Computed values

Crystal, Symmetry, System, Method, Computed Eg [eV]
S3 Se1 W2, "Cm, monoclinic", "2D sheet, 3 layers", rev-vdW-DF2, 0.95
C1 Si3, "R3m, rhombohedral", "(112̄0)-oriented surface, 13.2 Å film", DFT (r2SCAN), 0.00